Calculated properties

compound & functional & remark & κ$_{tot}$(300 K) [W m⁻¹ K⁻¹] & 300 K electronic heat conductivity λ$_{e}$ [W m⁻¹ K⁻¹] & vibrational contribution to the thermal conductivity at 300 K [W m⁻¹ K⁻¹] \\
\hline
amorphous Cu61Si39 & r2SCAN & a learned potential made the glass; some cells are partly ordered; this method failed its lab check & 5.77 & 5.25 & 0.52 \\
amorphous Mo72Ni28 & r2SCAN & a learned potential made the glass; this method failed its lab check & 7.65 & 6.82 & 0.84 \\
Ni$_{66}$W$_{34}$ metallic glass (at.%) & r2SCAN & a learned potential made the glass; some cells are partly ordered; this method failed its lab check & 6.15 & 5.54 & 0.61 \\
Ni$_{50}$W$_{17}$B$_{33}$ metallic glass (at.%) & r2SCAN & a learned potential made the glass; this method failed its lab check & 4.97 & 4.34 & 0.63 \\
a-Ni$_{51}$Si$_{21}$N$_{28}$ (at.%) & r2SCAN & a learned potential made the glass; the alloy has partly unmixed; this method failed its lab check & 3.25 & 2.58 & 0.67 \\
Cu$_{66}$Ni$_{19}$P$_{15}$ metallic glass (at.%) & r2SCAN & a learned potential made the glass; this method failed its lab check & 6.60 & 5.84 & 0.76 \\
Ni$_{44}$Pt$_{31}$B$_{18}$P$_{7}$ metallic glass (at.%) & r2SCAN & a learned potential made the glass; this method failed its lab check & 6.59 & 6.09 & 0.50 \\
Ta$_{59}$Nb$_{23}$Al$_{18}$ metallic glass (at.%) & r2SCAN & a learned potential made the glass; some cells are partly ordered; this method failed its lab check & 5.44 & 4.98 & 0.46 \\